First-principles data

Within GGA-PBE, C4 Hf3 Ta1 (Pm-3m, no. 221) is found to have an enthalpy of formation of -0.85 eV/atom.
Within r2SCAN+U, Cr2 F6 Na1 (P-1, no. 2) is found to have an enthalpy of formation of -2.91 eV/atom.
Al1 Cs1 F6 Zn1 (Imma, no. 74) was studied in r2SCAN meta-GGA, where its enthalpy of formation equals -3.34 eV/atom.
As measured, P (red, triclinic) has a formation enthalpy of -17.6 kJ/mol (298 K). Within r2SCAN+rVV10, P (Cmmm, no. 65) is found to have an enthalpy of formation of 0.23 eV/atom.